r2SCAN + spin-orbit coupling predicts that triclinic C16H14N2O (P-1, no. 2) has an electronic band gap at the r2SCAN+SOC level of 3.16 eV.

r2SCAN + spin-orbit coupling gives monoclinic rubidium potassium rhenium oxide (Rb3K2ReO6) (C2/m, no. 12) an electronic band gap at the r2SCAN+SOC level of 2.70 eV.

r2SCAN + spin-orbit coupling predicts that C4H16Cl2N2O10 (P21/c) has an electronic band gap at the r2SCAN+SOC level of 6.59 eV.

r2SCAN + spin-orbit coupling predicts that orthorhombic ZnSn2O10P2 (Fdd2, no. 43) has an electronic band gap at the r2SCAN+SOC level of 3.53 eV.

r2SCAN + spin-orbit coupling predicts that monoclinic C16H16CdO10S (C2, no. 5) has an electronic band gap at the r2SCAN+SOC level of 3.83 eV.

r2SCAN + spin-orbit coupling gives NaMgAlCl6 (P-31c) an electronic band gap at the r2SCAN+SOC level of 5.81 eV.

r2SCAN + spin-orbit coupling gives hexagonal BiSF (P63/mmc, no. 194) an electronic band gap at the r2SCAN+SOC level of 1.05 eV.

r2SCAN + spin-orbit coupling gives monoclinic HgBa2SbP (P21/m, no. 11) an electronic band gap at the r2SCAN+SOC level of 0.43 eV.